DFT results

As measured, PbSe (Fm-3m) has a band gap of 0.28 eV (direct). According to DD-RSH-CAM with spin-orbit coupling, lead monoselenide (space group Cmcm, no. 63) has a calculated band-gap energy of 0.85 eV.
At the r2SCAN meta-GGA level, Zr3Ru3Ge2B (space group P-62m) shows an atomic volume of 15.4 Å³/atom.
At the HSE06 hybrid DFT level, MgP₂ (space group C2/c, no. 15) shows a calculated band-gap energy of 1.42 eV.
At the r2SCAN meta-GGA level, SrRhGe₃ (space group I4mm, no. 107) shows a density of 6.75 g/cm³, a decomposition energy ΔE_d (compound minus competing phases) of -7 meV atom⁻¹, an E_coh of 4.38 eV per atom and a density of states at the Fermi energy of 0.33 per eV per atom.
According to r2SCAN, against HSE06's band edges, interstitial Ni in yttrium orthoscandate (space group Ibca, no. 73) has a donor transition level below the conduction band minimum of 2.04 eV, an acceptor ionization energy of 5.16 eV and a min(E_T − E_V, E_C − E_T) for the deepest defect level of 2.57 eV.
At the the study of a defect (r2SCAN, against HSE06's band edges) level, interstitial Al in monoclinic lutetium sesquioxide shows a defect formation energy at mid-gap under the most favorable growth conditions of 0.64 eV and a ΔE_f of the interstitial (E_F at mid-gap, μ of the pure element) of 0.45 eV.
At the DD-r2SCANH with spin-orbit coupling level, zirconium(IV) molybdate (space group C2/c, no. 15) shows a calculated band-gap energy of 5.13 eV.
At the r2SCAN meta-GGA level, the (01-11) surface of CuIr2O6 (space group P321) shows a surface energy σ of 1.54 J/m².
According to r2SCAN+rVV10, the neutral Te vacancy in K₃BiTe₃ (space group P2₁3, no. 198) (under tellurium-rich conditions) has a ΔE_f of 1.97 eV.
According to r2SCAN meta-GGA, ZrPd₂Al₅ (space group I4/mmm, no. 139) has an atomic volume of 15.8 Å³/atom.
At the r2SCAN+rVV10 level, Ag8Hg3Ge4WTe8S8 (space group P1) shows a calculated band-gap energy of 0.19 eV.
At the r2SCANh level, Zn16GeSi15As16P16 (space group C2) shows a net magnetic moment μ of 0.00 μB/atom.
According to r2SCAN meta-GGA, a (0 0 1)-oriented surface of SrGaN (space group P4/nmm, no. 129) has a surface energy σ of 0.69 J/m².
According to r2SCAN+U, Gd₇YV₈F₄₈ (space group Fm-3m, no. 225) has a density of 3.64 g/cm³ and a decomposition energy ΔE_d (compound minus competing phases) of 69 meV atom⁻¹.
According to r2SCAN+rVV10, tr6-calcium digermanide has a formation energy of -0.57 eV per atom.
According to r2SCAN meta-GGA, a (0 0 1)-oriented surface of Ba₄CaSnSi₈B₄O₂₈ (space group Fmm2, no. 42) (remark: may be polar) has a surface energy σ of 1.16 J/m².
According to r2SCAN meta-GGA, Ba₁₆Zr₃Ti₁₂RuO₄₈ (space group P1, no. 1) (remark: the magnetic order is undecided) has a largest atom-resolved magnetic moment of 1.06 μB, a saturation magnetic polarisation J_s of 0.02 T and a ferromagnetic stabilization energy relative to the lowest competing magnetic order of -1 meV per magnetic atom.
According to r2SCAN meta-GGA, Na₂LiRhH₄ (space group I4/mmm, no. 139) has a mean surface energy of the equilibrium morphology of 0.46 J/m², a percentage of total facet area from the dominant form in the equilibrium morphology of 72 %, an equilibrium morphology flatness of 1.16, a degree of elongation of the equilibrium particle shape of 1, an equilibrium crystal shape (ECS) sphericity Ψ of 0.90 and a nanoparticle formation energy (size 5 nm) of -0.312 eV per atom.
According to r2SCAN+rVV10, ordered Sr₀.₈Ca₀.₂O (space group I4/m, no. 87) has a shear modulus of elasticity of 64 GPa and an elastic modulus (E) of 159 GPa.
According to r2SCAN meta-GGA, Ni₅O₈ (space group R-3m, no. 166) has a calculated band-gap energy of 0.56 eV.
At the HSE06 hybrid DFT level, the neutral O vacancy in indium orthoarsenate (space group Cmcm, no. 63) shows a change in net magnetic moment per vacancy of 0.00 μB.
At the r2SCAN meta-GGA level, a (1 1 6)-oriented surface of In₂AlSb₃ (space group I-4m2, no. 119) shows an IP of 4.87 eV.
According to r2SCAN meta-GGA, WIr₃₁ (space group Pm-3m, no. 221) has an atomic volume of 14.2 Å³/atom.
At the band alignment in G0W0 (on r2SCAN's bands) level, a (1 0 0)-oriented surface of K₂CdSnO₄ (space group C2, no. 5) shows an ionization energy (G0W0) of 7.80 eV and an electron affinity χ of the lowest-energy surface from G_0W_0 of 3.91 eV.